First-principles data

BeCdSe2 in Cc
functional: r²SCAN+rVV10
shear modulus G: 29 GPa
Young's modulus of elasticity: 76 GPa

Ga4Zn2Se5S3 in P2_1
functional: r²SCAN+rVV10
shear modulus G: 30 GPa
Young's modulus of elasticity: 75 GPa

CuRuNi2La8 in Pm
functional: r²SCAN+rVV10
shear modulus G: 14 GPa
Young's modulus of elasticity: 39 GPa

Mo3VO8 in P1
functional: r²SCAN
shear modulus G: 114 GPa
Young's modulus of elasticity: 298 GPa